Task: estimate the revPBE+D3(BJ) result for the (11-20) surface of InBAs2 (R3m) (3.8 Å film).
Answer: ionization energy 5.14 eV

Task: estimate the MACE-MPA-0 (machine-learned potential) result for orthorhombic Sr₂Pt₂Cd intermetallic (Immm).
Answer: formation energy -0.75 eV per atom

Task: estimate the LAK result for a 2D slab of aluminum chloride (AlCl₃).
Answer: electron affinity 1.86 eV

Q: What does MACE-MPA-0 (machine-learned potential) give for orthorhombic sodium bismuth sulfide (NaBiS₂) (Fdd2)?
A: The volume is 24.5 Å³ per atom.

Q: What does PBEsol give for the (010) surface of Cd2MnS3 (Imm2) (12.1 Å film)?
A: The mean distance to the nearest neighbour is 2.407 Å, the distance between the film's outermost nuclei is 10.25 Å and the shortest distance between two atoms is 2.343 Å.

Task: estimate the MACE-MPA-0 (machine-learned potential) result for the (112̄0) facet of rhombohedral bismuth gallium oxide (BiGaO₃) (R3c) (slab thickness = 11.0 Å).
Answer: surface energy 0.73 J/m²

Task: estimate the PBEsol result for a Fe dopant on a Sc site (Fe_Sc) in rhombohedral scandium bismuth oxide (ScBiO₃) (R3c) (sublattice concentration 1/6).
Answer: net spin moment of the cell 5 μB and largest spin moment on one atom 4.128 μB

Task: estimate the PBE result for a thin film exposing the (0001) face of Fe₃Co₂ intermetallic (parent-cubic {111} orientation, thickness of about 8 Å, with replacement of the outermost cobalt by manganese).
Answer: calculated band gap 0.00 eV

Q: What does PET-OMat-S (machine-learned potential) give for trigonal PbSiGe₂(112̄0) (P3m1) (slab thickness = 4.2 Å)?
A: The surface energy is 0.55 J/m².

Task: estimate the r2SCAN result for a Sn dopant on a P site (Sn_P) in trigonal barium cadmium phosphide (BaCd₂P₂) (P3̄m1) (sublattice concentration 1/12).
Answer: substitution energy 1.90 eV

Q: What does revPBE give for monoclinic ordered Hf₀.₅Zr₀.₅Si(100) (P2₁/c) (slab thickness = 12.2 Å)?
A: The work function is 4.21 eV.

Q: What does optB86b-vdW give for a 2D slab of monoclinic ZrSnS₂Se₂ (P2/m) (2-layer slab)?
A: The work function is 6.26 eV.